Simulation summary

We ran RPBE//rev-vdW-DF2 on the reaction AlH3(N(CH3)3)* → AlH2(N(CH3)3)* + H* on Al-terminated θ-CuAl2(001) precovered with 1.1 acac per nm² (1.83 nm² cell, acac: acetylacetonate) (remark: the clean surface's cell may differ in width) and found that its ΔE<sub>TS</sub> relative to the clean surface (gas-phase reference for both) is 0.20 eV.

When Br in place of one Al atom in the top plane of the Al/Ni-terminated NiAl(110) surface (Br relaxes off the site) is calculated with BEEF-vdW on rescaled rev-vdW-DF2 geometries (remark: the same calculation in rev-vdW-DF2 missed its lab check on pure metals; metastable, as the impurity lies lower away from the site), the Br-for-Al substitutional energy with μ(Br) = E(HBr, gas) − ½E(H<sub>2</sub>, gas) and μ(Al) = E(solid Al) per atom is 0.75 eV and the segregation energy E<sub>seg</sub> with respect to the same type of site at a depth of 4.2 Å (negative if this site is favoured) is -3.78 eV.

We ran rev-vdW-DF2 on an adlayer of atomic I on Si-terminated tetragonal WSi2(112) (1.24 nm² cell) (remark: the surface itself rearranges) and found that its φ (coverage 5.6 nm⁻²) is 5.13 eV, its average net Bader charge on each adsorbate at 5.6 nm^-2 is -0.40 e, its φ (coverage 6.4 nm⁻²) is 5.05 eV, its average net Bader charge on each adsorbate at 6.4 nm^-2 is -0.38 e, its φ (coverage 7.2 nm⁻²) is 4.84 eV and its average net Bader charge on each adsorbate at 7.2 nm^-2 is -0.37 e.

We ran r2SCAN meta-GGA on an In atom (neighbours O at 2.01, 2.04, 2.09 and 2.10 Å; nearest metal In at 3.16 Å; 2.5 Å from the defect) at interstitial H (charge +1; as a hydroxyl; nearest metals In at 2.5 Å, In at 2.7 Å, In at 2.8 Å, In at 2.8 Å and In at 2.9 Å) in amorphous In-Zn-O with In:Zn = 5:1 (remark: such values missed their lab check, which had only other elements; a learned potential made the glass) and found that its ¹¹⁵In NQCC (C_Q) is -213 MHz and its electric field gradient asymmetry parameter is 0.33.

We ran HSE06 on r2SCAN geometries on a Ga atom (bonded to 5 O; 3.82 Å from the defect) at interstitial H (charge -1; as H on metal; nearest metals Zn at 1.6 Å, In at 1.9 Å, In at 3.0 Å, Zn at 3.3 Å and Zn at 3.3 Å) in amorphous indium gallium zinc oxide with an atomic ratio of In:Ga:Zn = 2:2:1 (remark: such values missed their lab check; a learned potential made the glass; usually not the lowest form at this charge; includes a lasting rearrangement of the glass) and found that its ⁷¹Ga QCC (C_Q) is -10.1 MHz.

We ran TASK on r2SCAN geometries on InGaZnO4 (R3m) with Sn on 4% of the In sites (4.9×10²⁰ cm⁻³) (crystal with Ga and Zn in separate layers, periodic array of neutral dopants, at the undoped r2SCAN lattice, no spin-orbit coupling) (remark: the same calculation in HSE06 missed its lab check) and found that its calculated host band gap change from the same number of free electrons alone (jellium countercharge, no dopant atoms) is -0.011 eV, its absorption-edge blueshift for the pristine host with as many added electrons and a uniform compensating background is 0.714 eV, its optical mass of the pristine host at the same free-electron density with compensating jellium is 0.367 m₀ and its unscreened Drude plasma energy with the dopants replaced by jellium at the same free-electron density is 1.36 eV.

When gaseous IrMeCl (name: chloro(methyl)iridium) is calculated with ωB97M-V//ωB97X-D3(BJ) (remark: not checked against measurements; a ground state's spin is unsure; not a one-electron transition, so may not be a spectrum's first strong band), the first vertical ionization energy is 8.77 eV.

When the reactant complex of the gas-phase protolysis Ni(acac)2 + N2H4 → Ni(NH2NH)(acac) + Hacac (triplet; Hacac: acetylacetone (enol), acac: acetylacetonate) is calculated with ωB97X-D3(BJ), the Hirshfeld group charge Q of the atoms originating from the first reactant is -0.18 e and the net spin population on the first reactant fragment is 1.95.

When the mean line of the regular Al atoms inside the amorphous Al2O3 in a stack of amorphous Al<sub>2</sub>O<sub>3</sub> film on ZnO(11-20) is calculated with PBEsol ΔSCF on HSE06 geometries (remark: one small model of the interface), the E<sub>VBM</sub>(ZnO) − E<sub>CL</sub>(Al 2p), calibrated to one measured line is 73.34 eV.

When a surface Ru atom (bonded to 6 Al and 4 Ru, and to C of the adsorbate; 0.1 Å above the adsorbate-free surface's top heavy atom; Ru-Al 2.54 to 2.64 Å, Ru-Ru 2.92 to 3.11 Å, Ru-adsorbate C 2.29 Å) beside reacted W(CO)6 (split into C4O4W (on Al and Ru) and 2 × CO (on Ru)) on bare RuAl(110) (coverage 1.00 per nm²) is calculated with PBEsol ΔSCF on r2SCAN+rVV10 geometries (remark: its lab check passed, but had no case like this; its calibration, in a metal, may not carry over; other products may be lower), the Fermi-referenced Ru 3d5/2 XPS binding energy calibrated to a single measured peak is 278.61 eV.

We ran r2SCAN meta-GGA on an O atom (bonded to 2 In and 1 Ga; 3.21 Å from the defect) at an O vacancy (charge 0; the missing O was bonded to 3 In; nearest metals In at 2.0 Å, In at 2.1 Å, In at 2.3 Å, In at 2.9 Å and Zn at 3.2 Å) in amorphous indium gallium zinc oxide with an atomic ratio of In:Ga:Zn = 10:1:1 (remark: such values missed their lab check; a learned potential made the glass; it may ionize in a larger cell; the sign means little, as η is near 1) and found that its C_Q (e²qQ/h) of ¹⁷O is -4.40 MHz and its electric field gradient asymmetry parameter is 0.97.

We ran optB88-vdW//r2SCAN+rVV10 on the reaction Ru(EtCp)(NC4H4) → Ru(EtCp)* + NC4H4* (Ru(EtCp)(NC4H4) = (ethylcyclopentadienyl)(pyrrolyl)ruthenium) at a full inhibitor layer of butanethiol (bound by BuSH → C4H9S* + ½ H2; 5.7 per nm²), less one molecule per cell, on Ru (0001), bare (cell footprint 1.57 nm²) (remark: not checked against measurements; the inhibitors move aside, over an unknown barrier) and found that its adsorbed-product state energy with respect to the isolated reactants is 0.56 eV.